Calculated properties

Ga(iPr)3 adsorbed on α-cristobalite SiO2(101) with 4.9 single silanols per nm² (adsorbed as the whole molecule, 0.61 per square nanometre) was studied in ωB97M-V//r2SCAN+rVV10 (remark: the same calculation in r2SCAN+rVV10 missed its lab check), where its adsorption energy (negative if bound) equals -1.10 eV.
The step along [1-10] on the (110) surface of Mo (Im-3m) (unreconstructed, one layer high, from the vicinal (7 7 -2) surface with terraces 10.9 Å wide, for the Mo atom with 9 neighbours within 3.25 Å) was studied in GGA-PBEsol, where its outward displacement from the bulk site (normal to the vicinal surface) equals -0.15 Å, its mean change in its bond lengths from the bulk equals -2.3 % and its centre of its occupied d states (relative to the Fermi level) equals -2.39 eV.
N in an interstitial position (N_i) in monoclinic InGaZnO4 (P2/m, monoclinic) (ordered-cation model, N↑ − N↓ equivalent to 2 μB at q = +1 and 1 μB at q = 0, q = +1 not in its lowest-energy configuration but a metastable one) was studied in r2SCAN meta-GGA (remark: one charge is never the lowest (negative U); this method missed its lab check), where its transition level above valence band (+1/0) equals 0.94 eV and its transition level below conduction band (+1/0) equals 0.85 eV.
Within rev-vdW-DF2//r2SCAN+rVV10, the reaction SiCl2(g) + H* → SiHCl2* (insertion in a surface bond) at a surface Ge atom next to Si on H-covered Si(001)-2×1 (2.36 nm² cell) (remark: not checked against measurements) is found to have an adsorption energy before reaction (negative if bound) of -0.59 eV and a reaction energy (from the separated reactants to the product) of -1.87 eV.
An Al atom (in AlCl; bonded to Cl, and to 2 O of the surface) of the adsorbed product of the step O-H* + O-AlCl2* → (O)2AlCl* + HCl (earlier: AlCl3 monomer binds at O-H and loses Cl as HCl) on OH- and H-passivated Si(100)-2×1 (one of each per dimer, OH lining one side of the row and H the other) (adsorbed at an areal density of 0.85/nm²) was studied in PBEsol ΔSCF on r2SCAN+rVV10 geometries (remark: its lab check passed, but had no case like this; its calibration, in a metal, may not carry over; the product may have lower forms), where its core-level Al 2p3/2 binding energy (from the vacuum level of the adsorbate-free surface, calibrated to one measured line) equals 79.61 eV.
Within r2SCAN meta-GGA, an In atom (bonded to 6 O; 3.39 Å from the defect) at an O vacancy holding one H (charge -1; as H on metal; the missing O was bonded to 3 In; nearest metals In at 1.4 Å, In at 1.9 Å, In at 2.3 Å, In at 3.1 Å and In at 3.8 Å) in a-In2O3 (remark: such values missed their lab check, which had only other elements; a learned potential made the glass; metals trap two of the electrons, and in HSE06 such forms are almost never as stable as charge +1) is found to have a quadrupole coupling C_Q of ¹¹⁵In of 275 MHz and a field-gradient asymmetry η of 0.48.
Ta_W–H_ad complex in free-standing monolayer 2H-WSe2 was studied in HSE06 hybrid DFT (remark: the same atoms are lower as another defect; such sites, shapes and spins missed their lab check), where its distance from the Ta atom to its nearest neighbour, Se (charge -2) equals 2.56 Å, its Bader charge of the Ta atom (charge -2) equals 1.65 e, its distance from the H atom to its nearest neighbour, Se (charge -2) equals 1.61 Å, its height of the H atom above the sheet's outer atomic plane (charge -2) equals 1.22 Å and its Bader charge of the H atom (charge -2) equals -0.20 e.
Within r2SCAN meta-GGA, (Zn, Ta)-codoped w-GaN with Zn on 33.3% and Ta on 16.7% of cation sites (stress-free, Ga24Zn16Ta8N48 SQS supercell, one configuration) (remark: the same calculation in HSE06 missed its lab check) is found to have a calculated band gap (counting any defect levels) of 1.21 eV.
The initial uptake of HfCl4 after the inhibitor 3-hexyne (100 Pa; a layer with a one-molecule gap in each cell wherever it stays) on uncovered W(110) vs. NH2/NH-terminated amorphous Si3N4 (4.3 and 4.3 per nm² respectively) (10 Pa precursor partial pressure) was studied in transition-state theory on optB88-vdW//r2SCAN+rVV10 (no better than guessing on published processes) (remark: r2SCAN+rVV10 missed its lab check on sticking probabilities; first steps on ideal surfaces, not a film's selectivity; one patch of a glass that a learned potential made; the slab has a lower form; this approach missed its lab check on selectivity; uptake on Si3N4 may be too high; uptake on W(110) is rough), where its log10 of the uptake rate on W(110) over that on Si3N4 (150 °C) equals -0.6.
TiFCl3⁻(g) → TiCl3(g) + F⁻(g) was studied in ωB97M-V//ωB97X-D3(BJ) (remark: not checked against measurements), where its dissociation energy at 0 K equals 4.84 eV.
Within B2GP-PLYP-D3(BJ)//ωB97X-D3(BJ), gaseous Zn(NMe2)2 (name: bis(dimethylamido)zinc) (remark: not checked against measurements; the ion is at best metastable) is found to have an adiabatic electron affinity of -0.06 eV and an anion vertical detachment energy of 1.01 eV.
Within r2SCAN + spin-orbit coupling + Boltzmann transport with a constant mean free path, cubic Ba (Fm-3m, cubic) (geometry optimized at the r²SCAN level) (remark: the same calculation in r2SCAN missed its lab check; the lattice has imaginary phonons at 295 K in one or more functionals) is found to have an ordinary weak-field Hall coefficient at 295 K (negative if electron-like) of 28.3 ×10⁻¹⁰ m³/C.
Within scalar-relativistic Hartree-Fock, an isolated pair of neutral K and Pt atoms (lowest electronic state found, head-on collision, by centre-of-mass energy) (remark: not checked against measurements; lacks spin-orbit coupling, which matters here) is found to have a distance of closest approach (at 3 eV) of 1.920 Å, a distance of closest approach (at 10 eV) of 1.622 Å, a distance of closest approach (at 30 eV) of 1.369 Å and a distance of closest approach (at 100 eV) of 1.091 Å.
Within ωB97M-V/SMD//B3LYP-D4, the first intermediate in the aqueous oxidation of the Si-Si bond of Si(OH)3-SiH2OH (a cluster model of silicon) by HO2⁻ (3 further explicit waters, etchant at 1 mol/L, multistep oxidation; at this point: with the bond whole) is found to have a Si-Si Wiberg bond order (bond to the leaving group) of 0.85, an intrinsic atomic orbital charge on the central Si of 1.46 e and an intrinsic atomic orbital charge on the leaving Si of 0.75 e.
the reaction AlF* + H* → Al* + HF* on Al-terminated γ-TiAl(110) was studied in r2SCAN+rVV10//rev-vdW-DF2 (remark: this method puts whole depositions too far uphill; the slab's lower magnetic state isn't used), where its reaction energy (each species adsorbed separately) equals 2.83 eV.
Within r2SCAN+rVV10, rock-salt-structured MgO with Mg-site Be substitution (2 in 16 f.u.) ((111)-oriented film epitaxially constrained to the TiN lattice, one special quasirandom structure, space group P1) (remark: not checked against measurements) is found to have an effective coordination number of Mg of 5.8, a largest displacement of Mg from its ideal site of 0.14 Å and a largest displacement of O from its ideal site of 0.21 Å.
A complex of Si incorporated on the Hf sublattice and C incorporated on the O sublattice (Si_Hf–C_O) in polar orthorhombic HfO2 (Pca21, orthorhombic) (global-minimum configuration found for each charge state) was studied in DD-r2SCAN (remark: its two charges lie on unlike sites or axes; not checked against measurements), where its transition level above valence band (+2/+1) equals 3.43 eV, its pressure coefficient of the transition level's height above the valence band (+2/+1) equals -3 meV/GPa and its pressure coefficient of the transition level's depth below the conduction band (+2/+1) equals 15 meV/GPa.
the reaction TaCl2* + H* → TaCl* + HCl* on Al-terminated Al3Ta(110) was studied in r2SCAN+rVV10//rev-vdW-DF2 (remark: the same calculation in rev-vdW-DF2 missed its lab check; only an estimate, as no saddle converged), where its activation barrier from the separately adsorbed reactants equals 2.03 eV.
the transition state of the gas-phase reaction HfCpCl3 + cyclo[OSiH2OSiH2OSiH2] → Hf(OSiH2OSiH2OSiH2Cl)CpCl2 (singlet path; second reactant: a molecular model of a siloxane ring of three Si; surface modeled: silica) was studied in ωB97X-D3(BJ), where its Si-Cl distance (forming bond) equals 2.32 Å and its Si-Cl Mayer bond order (forming bond) equals 0.69.
Within r2SCAN+rVV10, one HF molecule in hybrid organosilica glass (SiCOH) with CH2 substituted for one in four bridging oxygens (simulation cell Si32C16O48H32) (guest at the saddle point in one glass model's migration bottleneck, inside a ring with 7 Si and 7 O members, centred 2.42 Å from the nearest atom before gas insertion, tightest contact H to O 1.59 Å) (remark: the glass is a bond-switching model) is found to have a Bader charge of the molecule of -0.05 e, a bond length in the molecule of 0.954 Å, a largest displacement of an atom of the glass of 0.27 Å and a strain energy of the glass of 0.16 eV.
Zn adatom on a free-standing 1H-NbS2 monolayer containing a single top-layer S vacancy (adatom binding site reached from the lower side) was studied in rev-vdW-DF2 (remark: the same calculation in r2SCAN+rVV10 missed its lab check), where its height above the sheet's mid-plane equals -3.08 Å.
Within scalar-relativistic MP2, an isolated system of one neutral magnesium atom and one neutral sulfur atom (lowest-lying state found, measured from the free-atom dissociation limit) (remark: not checked against measurements) is found to have an interaction energy (0.9 Å apart) of 72.61 eV, an interaction energy (1 Å apart) of 49.26 eV, an interaction energy (1.1 Å apart) of 34.10 eV, an interaction energy (1.2 Å apart) of 23.50 eV, an interaction energy (1.3 Å apart) of 15.66 eV and an interaction energy (1.4 Å apart) of 9.780 eV.
An ordered monolayer of the carboxylic acid C12H24O2 (R-COOH → RCOO* + ½ H2, R = undecyl) on unmodified tungsten (110) was studied in BEEF-vdW on rev-vdW-DF2 geometries (remark: not checked against measurements; a small difference, which magnifies errors; at one density or more, a carboxylate has bent over, and binds through its carbon too), where its reaction energy per added molecule (on going from 3.54 to 4.04 per nm², negative if favourable) equals -3.7 eV.
Within B2GP-PLYP-D3(BJ)//ωB97X-D3(BJ), the gas-phase dissociative ionization e⁻ + CuCl(CNMe) → CuCl + CNMe⁺ + 2 e⁻ (CNMe: methyl isocyanide) (remark: not checked against measurements) is found to have a thermochemical threshold energy at 0 K of 13.69 eV.
Within r2SCAN + Boltzmann transport with a constant mean free path, ZrAl3-type Pd3In (geometry optimized at the r²SCAN level) (remark: this method missed its lab check) is found to have an ordinary weak-field Hall coefficient at 295 K (negative if electron-like) (field along a) of 14.5 ×10⁻¹⁰ m³/C, an ordinary weak-field Hall coefficient at 295 K (negative if electron-like) (field along c) of 0.583 ×10⁻¹⁰ m³/C and an ordinary weak-field Hall coefficient at 295 K (negative if electron-like) (averaged over directions) of 9.85 ×10⁻¹⁰ m³/C.
gaseous HCOCl⁻ (doublet, in loosely held pieces, anion of: formyl chloride) was studied in ωB97X-D3(BJ), where its harmonic wavenumber (mode 1 of 6 in ascending order) equals 121 cm-1, its harmonic wavenumber (mode 2 of 6 in ascending order) equals 233 cm-1, its harmonic wavenumber (mode 3 of 6 in ascending order) equals 446 cm-1, its harmonic wavenumber (mode 4 of 6 in ascending order) equals 1174 cm-1, its harmonic wavenumber (mode 5 of 6 in ascending order) equals 1884 cm-1 and its harmonic wavenumber (mode 6 of 6 in ascending order) equals 2428 cm-1.
Within r2SCAN meta-GGA, a Ga atom (bonded to 4 O; 4.00 Å from the defect) at interstitial H (charge -1; as a hydroxyl; nearest metals Ga at 2.4 Å, Zn at 2.6 Å, In at 2.9 Å, Zn at 3.0 Å and Zn at 3.0 Å) in non-crystalline In–Ga–Zn oxide with [In]:[Ga]:[Zn] = 1:3:2 (remark: such values missed their lab check; a learned potential made the glass; metals trap two of the electrons, and in HSE06 such forms are almost never as stable as charge +1; includes a lasting rearrangement of the glass) is found to have a quadrupole coupling C_Q of ⁷¹Ga of -11.0 MHz and a field-gradient asymmetry η of 0.28.
Within ωB97X-D3(BJ), gaseous i-C3F7⁻ (singlet, anion of: heptafluoroisopropyl radical) is found to have a shortest C-F bond length of 1.356 Å, a longest C-F bond length of 1.427 Å and a C-C bond length of 1.471 Å.
A Cl atom (bonded to 3 Co of the surface) of reacted SiHCl3 (split into Cl2Si (on Co), H (on Co) and Cl (on Co)) on Co(0001) (clean surface) (adsorbed at an areal density of 1.19/nm²) was studied in r2SCAN ΔSCF on r2SCAN+rVV10 geometries (remark: its lab check passed, but had no case like this; other products may be lower), where its core-level Cl 2p3/2 binding energy (from the Fermi level, calibrated to one measured line) equals 198.61 eV.
Within HSE06 ΔSCF on r2SCAN geometries, an O atom (neighbours Zn at 1.85 Å (which has 4 O), Zn at 1.86 Å (4 O), In at 2.02 Å (6 O); 3.45 Å from the defect) at an O vacancy (charge +2; the missing O was bonded to 4 Zn; nearest metals Zn at 2.4 Å, Zn at 2.5 Å, Zn at 2.6 Å, Zn at 2.6 Å and Zn at 3.3 Å) in amorphous In-Zn-O with In:Zn = 1:3 (remark: not checked against measurements; a learned potential made the glass; includes a lasting rearrangement of the glass; without the cell's charged background, about 0.2 eV higher per unit of positive charge) is found to have a core-level O 1s binding-energy shift (relative to its element's mean in the defect-free film) of -0.62 eV.
Within harmonic transition-state theory on r2SCAN+rVV10//rev-vdW-DF2, the surface reaction CH3N(C)CHC_ads → CH3NC_ads + CHC_ads over Ni(111) (remark: the same calculation in rev-vdW-DF2 missed its lab check on barriers) is found to have a log10 of the forward rate constant in s⁻¹ (200 °C) of 3.1, a log10 of the forward rate constant in s⁻¹ (300 °C) of 4.9, a log10 of the forward rate constant in s⁻¹ (400 °C) of 6.2 and a log10 of the backward rate constant in s⁻¹ (300 °C, per site at unit coverages) of 1.8.
an isolated system of one neutral titanium atom and one neutral tin atom (lowest-lying state found, measured from the free-atom dissociation limit) was studied in scalar-relativistic ωB97M-V (remark: not checked against measurements), where its interaction energy (2 Å apart) equals 2.037 eV, its interaction energy (2.2 Å apart) equals 0.059 eV and its interaction energy (2.4 Å apart) equals -1.013 eV.